DFT results

Compound	Symmetry	System	Method	Remark	Result
Os2Nd2Ce	Immm	-	GGA-PBEsol	4f moments left out	net spin moment 0.00 Bohr magnetons per atom
Mg3TeO6	R-3	(14-50) surface	r²SCAN	-	surface energy σ 1.49 J/m^2
CuGdKO3	C2/m	-	r2SCAN+U+rVV10	-	E_f -2.29 eV atom⁻¹
SnTi4 (101)	Imma	-	r²SCAN	-	surface energy σ 1.82 J/m^2